crystal & space group & system & method & remark & volume [A^3/atom] \\
\hline
Ti$_2$Co$_3$Ir & R$\bar{3}$m & - & MS-B86bl & - & 12.8 \\
In6GaAs7 & R3 & - & LDA & - & 27.0 \\
TiReFe4 & F-43m & - & PBEsol & - & 11.7 \\
Ta$_3$W$_2$Al$_6$ & Cmmm & - & r2SCAN & - & 15.9 \\
β-NaFeO2-type magnesium silicon nitride & - & at a pressure of 6 GPa & PBEsol & - & 10.3 \\
Ti2GaC & R3m & -1% uniaxial strain along [1-100] & PBEsol & - & 13.3 \\
RuNi$_2$Si$_4$ & R$\bar{3}$m & - & r2SCAN & - & 13.3 \\
Ca2Rh3Pt & R-3m & at 2.5 GPa & optB88-vdW & - & 17.8 \\
ZrCr$_6$Ge$_6$ & P6/mmm & - & PET-OMat-S (machine-learned potential) & - & 14.1 \\
TiNiAl$_6$ & C2/m & at a pressure of 10 GPa & PBEsol & - & 13.7 \\
CaYCo$_2$Si & Imm2 & - & MACE-MPA-0 (machine-learned potential) & doubtful: it relaxed to a cell whose proportions differ from the given one's by over 8% & 17.8 \\
Sn$_7$Si & P$\bar{4}$m2 & - & PBEsol & - & 32.7 \\
Ti$_2$Co$_2$Cu$_2$PbAl & P$\bar{4}$m2 & - & SevenNet-l3i5 (machine-learned potential) & - & 14.0 \\
Fe2Pt & P-3m1 & at 5 GPa & PBEsol & - & 12.6 \\
Mg2PbHg4Se7 & R3m & at 1 GPa & PBEsol & - & 28.8 \\
Zn6IrSrBa & P3m1 & - & PET-OMat-S (machine-learned potential) & doubtful: it relaxed to a cell whose proportions differ from the given one's by over 8% & 21.7 \\